Computed values

At the r²SCAN level, SrSiO3 (space group Pm-3m) shows a lowest optical-branch frequency at the BZ center (negative for an imaginary mode) of 256.3 cm^-1, a directionally averaged lattice thermal conductivity κ_L at 300 K of 17.22 W/m·K and an isotopically pure lattice thermal conductivity κ_pure at 300 K, averaged over x, y and z of 17.33 W/m·K.
At the PET-OMat-S (machine-learned potential) level, Pt5IrSi3 (space group Amm2) (remark: without LO-TO splitting) shows a highest phonon wavenumber at q = 0 (without LO–TO splitting) of 407 cm^-1.
According to r²SCAN, orthorhombic CaCdCu4O6 (space group #25) (ε_biax = +1.5% in the (100) plane) (remark: doubtful: two programs disagree under PBEsol) has a min. Cu–1NN distance of 1.869 angstrom.
According to r²SCAN, rhombohedral ordered K0.5Na0.5CaBr3 (space group #146) has a lowest optical-branch frequency at the BZ center (negative for an imaginary mode) of 45.43 cm^-1.
At the MS-B86bl level, monoclinic ordered In0.2Al0.8Sb0.4P0.6 (space group #8) shows a formation energy referenced to the Cm phases of InAl4Sb5 and InAl4P5 of 53.45 meV/atom.
According to GGA-PBEsol, monoclinic AlB2GaInN5 (space group #8) (ε_biax = -0.8% in the (001) plane) has a calculated minimum direct band gap of 1.932 eV.
At the r²SCAN level, tetragonal Mg4NbS5 (space group #87) shows a N(E) within ~0.4 eV of E_F of 0.455 states/eV per atom and a maximum zone-centre vibrational frequency of the computational cell of 323.8 cm^-1.
According to r²SCAN, rhombohedral I2KTl (space group #160) has an electron band mass of 0.37 m_0.